r2SCAN meta-GGA gives MgPb4SSe4 (I4/m) (+0.5% biaxial strain in the (001) plane) (remark: doubtful: the k-points may have missed a band edge, or a crossing of bands) a calculated minimum direct band gap of 1.348 eV.

r2SCAN meta-GGA gives LaCoAl₆ (P4/mmm) a K0 of 91 GPa.

r2SCAN meta-GGA gives Al₂Te₃ (I4₁md) (constrained to the Ga₂Te₃ lattice) a calculated minimum direct band gap of 2.330 eV. Experimentally, unstrained Al2Te3 (hexagonal, P63mc) has a band gap of 2.3 eV.

DFT-LDA predicts that Hf₂Co₃NiSi₄ (P-4m2) has a formation energy of -0.9 eV atom⁻¹.

SevenNet-0 (machine-learned potential) predicts that BaSrAu₃Al₄As (Pmm2) has a formation energy of -0.6 eV atom⁻¹.

r2SCAN meta-GGA predicts that ScRhSnAl₄ (P4/mmm) (-0.5% biaxial strain parallel to (100)) has a volume per atom of 18 Å^3/atom.

r2SCAN meta-GGA predicts that Y₄PdNi₂Zn (R-3m) has an elastic stiffness c33 of 125.7 GPa, an elastic stiffness c44 of 32.26 GPa, a Poisson's ratio (Hill) of 0.331, a longitudinal sound speed in the polycrystalline material of 4.422 km s⁻¹, a vt (polycrystal) of 2.223 km s⁻¹ and a θD from elastic constants of 270.9 K.

r2SCAN meta-GGA predicts that pseudobrookite-type MgTi₂O₅ (strained +5.4% in shear between [010] and [100]) has an average nearest-neighbor distance of 1.889 angstrom, a minimum distance from O to its nearest neighbors of 1.812 angstrom and a longest O bond length in the first coordination shell of 2.193 angstrom.

EAM (force field) predicts that Ta₃Ti₂W₃ (Immm) (+0.8% uniaxial deformation along [001]) has a strain energy of 0.797 meV atom⁻¹ and a uniaxial normal stress (compression negative) of 1.858 GPa.

PET-OMat-S (machine-learned potential) gives Cs2HAuI6 (I4/mmm) a formation energy of -0.8 eV atom⁻¹.

HSE06 hybrid DFT gives Nb₂AlN (P6₃/mmc) (+2.4% biaxial strain parallel to (10-10)) a near-Fermi-level density of states (DOS, window half-width ≈ 0.2 eV) of 0.245 states/eV per atom, a strain energy of 17.77 meV atom⁻¹ and an average in-plane stress (tensile positive) of 7.774 GPa.

WC predicts that CaCd2S3 (C2/m) (on the lattice of CaMg2S3) has a hole effective mass mh* harmonically averaged over directions of 0.440 m0.

GGA-PBEsol predicts that Mn₃Pt (P-4m2) (+0.8% uniaxial deformation along [100]) has a c-axis length of 3.745 angstrom, a density ρ of 11.84 g/cm3, an average nearest-neighbor distance of 2.566 angstrom, a minimum distance from Pt to its nearest neighbors of 2.567 angstrom, a longest Pt bond length in the first coordination shell of 2.683 angstrom and an average lateral strain of -0.246 %.

HSE06 hybrid DFT gives PbHgTe2 (P4/mmm) (remark: doubtful: it includes the strain energy of another functional's geometry) a formation energy of 0.0 eV atom⁻¹.

optB86b-vdW gives Co6NiGe4 (P3m1) a formation energy of -0.1 eV atom⁻¹.

MACE-MPA-0 (machine-learned potential) gives ordered Ga₂S₀.₅Te₂.₅ (C2/m) a K0 of 27 GPa.

GGA-PBEsol gives NbW2Ge2Si4 (Fmm2) a volume per atom of 14 Å^3/atom.

SevenNet-l3i5 (machine-learned potential) gives MnGe4Se5 (Immm) a lowest q = 0 optical phonon frequency ν_opt (minus sign if imaginary) of -105.6 cm⁻¹.

MACE-MPA-0 (machine-learned potential) gives NaAg₂ScCl₆ (R3) a lowest q = 0 optical phonon frequency ν_opt (minus sign if imaginary) of 19.38 cm⁻¹.

PET-OMat-S (machine-learned potential) predicts that PbSn₄Te₅ (C2/m) has a formation energy of -0.3 eV atom⁻¹.

MACE-MPA-0 (machine-learned potential) gives MgHf3N4 (I4/mmm) a volume per atom of 11 Å^3/atom.

CAM-B3LYP predicts that α-tetrathiafulvalene (C₆H₄S₄) (P2₁/c) (under an applied pressure of 1.5 GPa) has a calculated minimum direct band gap of 4.955 eV.

SevenNet-0 (machine-learned potential) predicts that Y3Co7Ni2 (R-3m) has a lowest q = 0 optical phonon frequency ν_opt (minus sign if imaginary) of 78.27 cm⁻¹.

r2SCAN meta-GGA gives TaTiNi₂ (P4/mmm) a calculated energy gap of 0.0 eV.